Formula, Case, Theory, Remark, Adsorption energy E_ads (negative = bound) [eV]
"adsorbed CH3CH2I on Ru(0001) bearing 1.3 preadsorbed 2,4-dimethylpentadienyl (dmpd) groups per nm²", "1.59 nm² cell, dmpd: 2,4-dimethylpentadienyl", RPBE//rev-vdW-DF2, the same calculation in rev-vdW-DF2 missed its lab check on clean surfaces, -0.24
C2H4 adsorbed on Ir(211) precovered with 4.4 CO per nm², 1.82 nm² cell, r²SCAN+rVV10//rev-vdW-DF2, the same calculation in rev-vdW-DF2 missed its lab check on clean surfaces, -2.00